First-principles data

We ran r2SCAN with HSE06 band edges on a P_i center in ordered Ga0.5Al0.5P (R3m) and found that its FWHM at room temperature of the luminescence from electron capture by a centre of charge 0 is 0.26 eV. We ran r2SCAN with HSE06 band edges on a N_O center in ZnInGaO4 (indium gallium zinc oxide) (R3m) (site at 0 0 0.1, multiplicity 3, Wyckoff letter a) and found that its PL FWHM (300 K, hole capture, initial charge -1) is 0.55 eV.